Simulation summary

HfO2 (Pca21), -1.5% biaxial strain in the (001) plane | r²SCAN | calculated VBM–CBM gap 4.9 eV; vs expt.: unstrained HfO2 (amorphous): band gap 5.7 eV (electron energy loss spectroscopy)